Computed values

1. scission of surface-bound CH3C(C)CO into surface-bound CH3CC and CO on Ru(0001): r2SCAN+rVV10//rev-vdW-DF2 (remark: not checked against measurements) reaction energy with each species adsorbed separately -0.52 eV
2. splitting of chemisorbed NbCl3 into adsorbed NbCl2 and a chlorine adatom on Si-terminated NbSi2(10-12): optB88-vdW//rev-vdW-DF2 (remark: this method puts whole depositions too far uphill; the surface itself rearranges) reaction energy with each species adsorbed separately -0.05 eV
3. the reaction SiIOCH(CH2N(CH3)2)(CH3)* → SiOCH(CH2N(CH3)2)(CH3)* + I* on Si-terminated NiSi2(111): RPBE//rev-vdW-DF2 (remark: not checked against measurements) reaction energy with each species adsorbed separately -0.11 eV
4. amorphous MoO3 with 4.1 OH per nm² (a model of molybdenum's native oxide), reaction O-H* + Mo(NMe2)4 → O-Mo(NMe2)3* + HNMe2 (Mo(NMe2)4 = tetrakis(dimethylamido)molybdenum), 1.46 nm² cell: HSE06-D3(BJ)//r2SCAN+rVV10 (remark: not checked against measurements; its electronic state is in doubt; one patch of a glass that a learned potential made) E(separated products) − E(separated reactants) -2.85 eV
5. surface reaction Ta(NH2)I3(a) → Ta(NH2)I2(a) + I(a) on the N termination of ε-TaN(10-11): optB88-vdW//rev-vdW-DF2 (remark: this method puts whole depositions too far uphill) reaction energy with each species adsorbed separately -0.54 eV
6. reaction SiH2N(CH3)2* → N(CH3)2* + SiH2* on Ni-terminated δ-Ni2Si(100) (axes b < a < c): RPBE//rev-vdW-DF2 (remark: not checked against measurements) reaction energy with each species adsorbed separately 0.77 eV
7. amorphous SiO2 with 4.1 OH per nm², reaction [C5H13O2Si]* + Ru(chd)(CO)3 → [C5H13O2Si]Ru(chd)(CO)2* + CO (Ru(chd)(CO)3 = tricarbonyl(1,3-cyclohexadiene)ruthenium) at a full inhibitor layer of trimethoxy(propyl)silane (bound by Si(nPr)(OMe)3 + H* → SiC5H13O2* + CH4O; 2.8 per nm²), less one molecule per cell,, 1.45 nm² cell: HSE06-D3(BJ)//r2SCAN+rVV10 (remark: not checked against measurements; one patch of a glass that a learned potential made; the slab has a lower form) final-state energy with products adsorbed, relative to reactants at infinite separation 0.80 eV
8. CH2-bridged OSG (SiCOH) with CH2 at 25% of the bridging sites (modeled as Si32C16O48H32), reaction Si-C + HCl → Si-Cl + H-C of one molecule with one Si-C bond, one bond chosen for product stability, 1.9 Å long, coordination 1 O + 3 C at the attacked Si and 2 H + 2 Si at the leaving C, angles to the bond at that C 108°, 109°, 117°: r2SCAN on r2SCAN+rVV10 geometries (remark: the same calculation in r2SCAN+rVV10 missed its lab check on reaction energies; the glass is a bond-switching model) product-state energy with the free molecule plus empty glass as the zero of energy (negative = more stable) -0.85 eV
9. the reaction (Cp)* → cyclo[CCHCHCHCH]* + H* on Mo(321): rev-vdW-DF2 (remark: not checked against measurements) reaction energy with each species adsorbed separately -0.28 eV
10. decomposition of adsorbed Mo(HBr)NBr to adsorbed MoNBr and HBr over the Mo/N-terminated (001) surface of β-Mo2N: RPBE//rev-vdW-DF2 (remark: this method puts whole depositions too far uphill) reaction energy with each species adsorbed separately -0.24 eV
11. amorphous Al2O3 with 7.2 OH/nm², reaction nPrCOOH → C4H7O2* + H* (by O-H scission; nPrCOOH = butanoic acid), slab cell with a surface area of 1.11 nm²: r2SCAN+rVV10 (remark: not checked against measurements; one patch of a glass that a learned potential made; the slab has a lower form) reaction energy from the separated reactants to the adsorbed products, with the surface annealed -1.51 eV
12. the reaction CH2C(O)CHC(CH2)O* → CH2CCHC(CH2)O* + O* on Ni/Si-terminated NiSi(010) (axes b < a < c): r2SCAN+rVV10//rev-vdW-DF2 (remark: not checked against measurements) reaction energy with each species adsorbed separately -0.78 eV
13. bare (100) face of TiN, reaction HfCp(NMe2)3 → C11H22HfN3* + H* (by C-H scission, with the H going to the surface's N; HfCp(NMe2)3 = (cyclopentadienyl)tris(dimethylamido)hafnium), slab cell with a surface area of 1.16 nm²: optB88-vdW//r2SCAN+rVV10 (remark: not checked against measurements) reaction energy from the separated reactants to the adsorbed products, with the surface annealed -0.90 eV
14. clean W(110) surface, reaction imidazole → N2C3H3* + H* (by N-H scission), slab cell with a surface area of 1.13 nm²: r2SCAN+rVV10 (remark: not checked against measurements) reaction energy from the separated reactants to the adsorbed products, with the surface annealed -3.25 eV
15. the reaction SiF* → F* + Si* on Mo/Si-terminated tetragonal MoSi2(110): rev-vdW-DF2 (remark: not checked against measurements) reaction energy with each species adsorbed separately 0.13 eV
16. hydroxylated monoclinic ZrO2(-111) with 4.5 bridging OH nm⁻², reaction O-H* + MoCl5 → O-MoCl4* + HCl at a full inhibitor layer of acetylacetone (enol) (bound by Hacac + OH* → C5H7O2* + H2O; 3.0 per nm²), slab cell with a surface area of 1.33 nm²: optB88-vdW//r2SCAN+rVV10 (remark: not checked against measurements) E(separated products) − E(separated reactants) 0.19 eV
17. AlN(0001) with 3/4 ML NH2 and 1/4 ML NH3 on the top-layer Al atoms, reaction N-H* + MoOF4 → N-MoF4(OH)*, slab cell with a surface area of 1.00 nm²: optB88-vdW//r2SCAN+rVV10 (remark: not checked against measurements; other bonds change too; the polar slab has an unscreened field) reaction energy from the separated reactants to the adsorbed products, with the surface annealed -1.12 eV
18. H-terminated Co(0001) with one H atom in every fcc hollow, reaction aniline → C6H6N* + H* (by C-H scission), slab cell with a surface area of 0.84 nm²: optB88-vdW//r2SCAN+rVV10 (remark: not checked against measurements) final-state energy with products adsorbed, relative to reactants at infinite separation 1.61 eV
19. BCl2* → BCl* + Cl* on Rh(111): optB88-vdW//rev-vdW-DF2 (remark: not checked against measurements) reaction energy with each species adsorbed separately -0.87 eV
20. the reaction CH3CH2CH2* → CH3CH2CH* + H* on Al-terminated Al3Ta(110): RPBE//rev-vdW-DF2 (remark: not checked against measurements) reaction energy with each species adsorbed separately 0.69 eV
21. reaction Ru(CH2C(CH)CH2)(CO)3* → Ru(CO)3* + CH2C(CH)CH2* on Ru/Si-terminated CsCl-type RuSi(110): r2SCAN+rVV10//rev-vdW-DF2 (remark: this method puts whole depositions too far uphill) reaction energy with each species adsorbed separately -0.08 eV
22. otherwise clean (001) surface of GaAs in the β2(2×4) structure, reaction AsH2* + H* → AsH* + H2(g) (elimination from an adsorbed fragment; the group's H leaves with the other site's H) at a threefold atom at the trench's edge and the dimer atom that it bears (Ga-AsH2 and As-H), lateral cell area of 2.55 nm²: rev-vdW-DF2//r2SCAN+rVV10 (remark: not checked against measurements; the path's product lies well above the lowest) reaction energy to the separated products 1.56 eV, ΔE_rxn (adsorbed products, before desorption) 1.52 eV, ΔE_des of the gaseous product 0.05 eV
23. scission of surface-bound CHCHCHCHCHCHCC into surface-bound CHCHCHCC and CHCHCH on Cu(111): RPBE//rev-vdW-DF2 (remark: not checked against measurements) reaction energy with each species adsorbed separately 0.93 eV
24. elementary step Al(CH2CHCH2)I2* → AlI2* + CH2CHCH2* on RhAl(110) with mixed Al/Rh termination: optB88-vdW//rev-vdW-DF2 (remark: this method puts whole depositions too far uphill; a pose with a barely broken bond is lower) reaction energy with each species adsorbed separately 0.24 eV